Simulation summary

PBEsol at r2SCAN's lattice predicts that a Hf–H defect pair (Hf$_{Al}$–H$_{i}$) in AlN (q = -1, point group C1) has a mean distance from H to 2 Al neighbours (for the defect's H) of 1.811 Å.